Computed values

We ran HSE06 on Zn substituting for Al paired with Ga substituting for Al (Zn(Al)–Ga(Al)) in wurtzite aluminum nitride (#186) (charge +1, spin 1, about Cs symmetry, nucleus: N with 3 Al at 1.91 Å and 1 Zn at 2.15 Å, with the most spin) and found that its ¹⁴N HFC principal value Aii (lowest in magnitude) is -5.12 MHz, its ¹⁴N A-tensor eigenvalue of intermediate magnitude is -6.47 MHz, its largest-magnitude principal component of the nitrogen-14 hyperfine interaction is 34.1 MHz and its core spin-polarisation contribution to the ¹⁴N Fermi contact term is -13.9 MHz.

We ran HSE06 on Pd on Si's site in β-Si3N4 (P63/m) (charge +1, spin 1/2, about Cs symmetry, nucleus: N with 3 Si at 1.71 to 1.73 Å, 4.39 Å from the atom with the most spin) and found that its ¹⁴N HFC principal value Aii (lowest in magnitude) is 2.68 MHz, its ¹⁴N A-tensor eigenvalue of intermediate magnitude is 2.82 MHz, its largest-magnitude principal component of the nitrogen-14 hyperfine interaction is 8.24 MHz and its core spin-polarisation contribution to the ¹⁴N Fermi contact term is -1.75 MHz.

When C on N's site next to Si on B's site in BN (F-43m) (charge +1, spin 1/2, about C3v symmetry, nucleus: N with 4 B at 1.56 Å, 4.95 Å from the atom with the most spin, mean of 3 alike) is calculated with HSE06 (remark: probably depends on the cell's size), the ¹⁴N HFC principal value Aii (lowest in magnitude) is 0.01 MHz, the ¹⁴N A-tensor eigenvalue of intermediate magnitude is 0.02 MHz, the largest-magnitude principal component of the nitrogen-14 hyperfine interaction is 2.90 MHz and the core spin-polarisation contribution to the ¹⁴N Fermi contact term is -0.93 MHz.

We ran HSE06 on N substituting for O paired with In substituting for Hf (N(O)–In(Hf)) in baddeleyite-type hafnia (charge +1, spin 1/2, on the O site with 3 Hf at a mean 2.08 Å, about C1 symmetry, nucleus: N with 1 O at 1.39 Å and 2 Hf at 2.14 to 2.25 Å, part of the defect and with the most spin) and found that its ¹⁴N HFC principal value Aii (lowest in magnitude) is -6.12 MHz, its ¹⁴N A-tensor eigenvalue of intermediate magnitude is -8.47 MHz, its largest-magnitude principal component of the nitrogen-14 hyperfine interaction is 114 MHz and its core spin-polarisation contribution to the ¹⁴N Fermi contact term is -40.4 MHz.

We ran HSE06 on Si substituting for Ga paired with Li substituting for Ga (Si(Ga)–Li(Ga)) in hexagonal gallium(III) nitride (charge 0, spin 1/2, about Cs symmetry, nucleus: N with 4 Ga at 1.95 Å, 3.0 Å from the atom with the most spin) and found that its ¹⁴N HFC principal value Aii (lowest in magnitude) is 1.40 MHz, its ¹⁴N A-tensor eigenvalue of intermediate magnitude is 1.44 MHz, its largest-magnitude principal component of the nitrogen-14 hyperfine interaction is 8.94 MHz and its core spin-polarisation contribution to the ¹⁴N Fermi contact term is -2.40 MHz.